Simulation summary

trigonal BiScIrO₆ (P-31c)
functional: r2SCAN+rVV10
formation energy: -1.77 eV/atom

rhombohedral CrV₇Si₃BO₁₆ (R3m)
functional: r2SCAN
magnetic moment: 0.00 μB/atom

tetragonal ordered Zr₀.₂₅Ti₀.₇₅MnFe (P-4m2)
functional: r2SCAN
density: 6.79 g/cm³
energy above competing phases: 48 meV/atom
cohesive energy: 4.41 eV/atom
states at Fermi level: 0.65 per eV per atom

orthorhombic Cs₂NiBi₂ (Cmcm), treated as non-magnetic
functional: r2SCAN
volume: 42.3 Å³/atom

monoclinic Ba₂GeTe₂Se₂ (P2₁/m)
functional: G0W0@r2SCAN (with r2SCAN's spin-orbit coupling added)
calculated least direct gap by G0W0 with spin-orbit coupling: 1.96 eV
calculated excess of the least direct gap over the band gap by G0W0 with spin-orbit coupling: 0.00 eV

Fe5Si (P-3m1)
functional: r2SCAN
largest atomic moment: 2.73 μB
magnetisation: 2.12 T
size of the spin polarisation at Fermi level: 48 %
lead of parallel spins over the best other order: 52 meV per magnetic atom

orthorhombic Sr₃IrO₅ (Pnnm)
functional: r2SCAN
magnetic moment: 0.00 μB/atom

orthorhombic Fe₅NiRh₃Ga (Amm2)
functional: r2SCAN
shear modulus: 68 GPa
Young's modulus: 182 GPa

triclinic Ag₂Ge₂RuS₅ (P1)
functional: r2SCAN+rVV10
volume: 19.5 Å³/atom

hexagonal Mn₃RuGaSb₅ (P6₃mc)
functional: r2SCAN+rVV10
magnetic moment: 0.00 μB/atom

hexagonal HfTi₂ (P6/mmm)
functional: r2SCAN
bulk modulus: 105 GPa

monoclinic Ba₄SnC₃ (C2/m)
functional: AFQMC on cohesion (against r2SCAN)
correction by AFQMC to the cohesive energy: -0.18 eV per atom

tetragonal Sr₂Fe₃PoO₆ (I-42m)
functional: HSE06
calculated band gap: 2.03 eV

hexagonal UIr₂ (P6₃/mmc)
functional: r2SCAN
calculated band gap: 0.00 eV
measured: UIr2 (Fd-3m): band gap 0 eV (a metal, no gap)

K2Ag4S3 (C2/m)
functional: r2SCAN+rVV10
magnetic moment: 0.00 μB/atom

monoclinic Mn₂O(PO₄) (C2/c)
functional: r2SCAN+U
formation energy: -2.30 eV/atom